r2SCAN molecular dynamics gives the recoil ejection of Br from the surface of initially bare Cu(110), then modified (added Br: 8.4 per nm²) (kick along the outward normal to the Br atom, which has 5 Br-Cu bonds to the surface and lies 0.16 Å below the highest atom, 0.72 nm² cell at 0 K, one trajectory after a recoil of 3.157 eV) (remark: may be off, as the trajectory didn't conserve energy well) a rise of the Br (at 21.55 fs) of 0.58 Å, a rise of the Br (at 39.99 fs) of 1.02 Å, a rise of the Br (at 65.42 fs) of 1.56 Å, a rise of the Br (at 95.85 fs) of 2.09 Å, a rise of the Br (at 125.35 fs) of 2.51 Å and a rise of the Br (at 167.2 fs) of 3.02 Å.